Computed values

Compound, Space group, Theory, Remark, Energy of mixing from ScAlN2 and GaAlN2 in the R-3m structure [meV/atom]
Sc₃GaAl₄N₈, R3̄m, GGA-PBEsol, doubtful: it includes the strain energy of another functional's geometry, 7.135